| Crystal | Space group | Theory | Heat of formation [eV/atom] |
|---|---|---|---|
| ThSn2O4 | I4/mmm | r2SCAN+rVV10 | -2.6 |
| Ir4Si3 | R-3m | r²SCAN | -0.6 |
| Bi2ZrSnS6 | P21/m | r2SCAN+rVV10 | -0.8 |
| ScGaO | P-3 | r²SCAN | -2.3 |
| PbY2ZrO6 | R3 | r2SCANh | -3.3 |
| Y2VTe5 | Pbcm | r2SCAN+rVV10 | -1.2 |
| AgHg3Si2OF13 | R3m | r²SCAN | -2.3 |
| ScIn3O6 | R3 | r²SCAN | -2.3 |
| YGeO3 | Cc | r²SCAN | -2.7 |
| ZrMo2O6 | P-31m | r²SCAN | -2.5 |
| V3O4F2 | Pmn21 | r2SCAN+U | -2.7 |
| MnCoNi2Ge2 | P3m1 | r²SCAN | -0.2 |
| CsPaSe3 | Pnma | HSEsol | -1.6 |
| AgZnAlO3 | C2/m | r²SCAN | -1.9 |
| NaInI4 | P212121 | r2SCAN+rVV10 | -0.9 |
| Bi4Fe2O9 | C2 | r2SCAN+rVV10 | -1.4 |